DFT results

GGA-PBE gives a (010)-oriented Si₃Ge₂Sn surface (Imm2, #44) (H-terminated 6.0 Å slab) an electron affinity χ of 3.2 eV.

revPBE gives a sheet of In2TeSe (remark: doubtful) an electron affinity χ of 4.2 eV.

PBEsol+D3(BJ) predicts that a (100)-oriented Zn₃S₂Se surface (Imm2, #44) (9.6 Å thick) has an electron affinity χ of 3.6 eV.

GGA-PBE predicts that the (010) surface of HfTiO4 (P21/m) (7.3 Å film) (remark: doubtful: the cells may differ in a second way, such as a distortion that only some of them made, so their differences needn't come from the stated change) has an electron affinity χ of 3.9 eV.

Experimentally, In2O3 (Ia-3) has an electron affinity of 4.5 eV. r2SCAN+D4 predicts that the (0001) surface of corundum-type In2O3 (R-3c) (4.8 Å film) has an electron affinity χ of 4.0 eV.

GGA-PBEsol gives the (110) surface plane of InTe (indium monotelluride) (C2/m, #12) (12.4 Å thick) an electron affinity χ of 5.0 eV.

As measured, the (110) surface of GaP (F-43m) has an electron affinity of 3.45 eV (single crystal, (110) face, cleaved surface, approximate preliminary value, photoemission). revPBE predicts that a (110)-oriented zincblende gallium(III) phosphide surface (3.9 Å thick) has an electron affinity χ of 3.6 eV.

GGA-PBEsol gives a (112̄0)-oriented ZrSiC₂ surface (P3m1, #156) (6.6 Å thick) an electron affinity χ of 3.7 eV.